Simulation summary

- AcBeSi in P63/mmc: r2SCAN meta-GGA rise of the highest Raman-active line for 1% of linear compression 21.8 cm⁻¹
- tetragonal Nb5Ge3: r2SCAN meta-GGA rise of the highest Raman-active line for 1% of linear compression 16.2 cm⁻¹
- TiRh2Pt5BeSi in I4mm: r2SCAN meta-GGA rise of the highest Raman-active line for 1% of linear compression 29.2 cm⁻¹
- La3Ni3Si7 in Amm2: r2SCAN meta-GGA rise of the highest Raman-active line for 1% of linear compression 16.9 cm⁻¹
- CaBeGe in P63/mmc: DFT (PBEsol) rise of the highest Raman-active line for 1% of linear compression 16.7 cm⁻¹
- Ni3Ge2 in Pmma: r2SCAN meta-GGA rise of the highest Raman-active line for 1% of linear compression 15.2 cm⁻¹
- Zn5Ga9Ge5BN20 in I-4: r2SCAN meta-GGA rise of the highest Raman-active line for 1% of linear compression 26.8 cm⁻¹
- Co4Be2Ge3 in R-3m: r2SCAN meta-GGA rise of the highest Raman-active line for 1% of linear compression 26.7 cm⁻¹